First-principles data

* RbUBr6 (rubidium uranium bromide) [R-3, No. 148]: r²SCAN+rVV10 nearest neighbours (U–Br) 2.68 Å, nearest neighbours (Rb–Br) 3.74 Å
* HgCd5O6 (mercury cadmium oxide) [C2/m, No. 12]: r2SCAN shear modulus 37.4 GPa, Young's modulus 103 GPa, Poisson ratio 0.38, density 8.97 g/cm³, hydrostatic bulk modulus 145 GPa, universal anisotropy index 0.54
* FeSiP3O11 [R-3c, No. 167]: HSE06 calculated band gap 4.44 eV
* Ca2Pd4As3 (calcium palladium arsenide) [I-4m2, No. 119]: r2SCAN interband ε2 (3 eV) 8.6, interband ε2 (5 eV) 5.0